First-principles data

a free-standing (010) film of 6 cation layers cut from monoclinic (P21/c) Hf0.5Zr0.5O2, Hf and Zr in alternate planes, at +3% biaxial strain, bare
functional: r²SCAN+rVV10
remark: the same calculation in HSE06 missed its lab check; the k-mesh can miss a band edge
IP (bulk VBM, average of both sides): 8.16 eV

NbSi2 (#180), one H atom captured by the Nb monovacancy, H with 2 Si and 1 Nb neighbors, including Nb vacancy formation, chemical potentials from gaseous H2 for H and the pure element for Nb
functional: r2SCAN meta-GGA
remark: not checked against measurements
solution energy E_sol excluding zero-point energy: 4.26 eV
heat of solution with zero-point correction: 4.30 eV